Simulation summary

TASK gives near-interface Ga_Si in an a-SiO2/a-InGaZnO4 stack (0.3 Å into the amorphous SiO2 from interface 2, at a site bonded to 4 O) (remark: one site in one model; shallow levels aren't counted) an equilibrium charge state over the entire bandgap of amorphous InGaZnO4 of -1 e.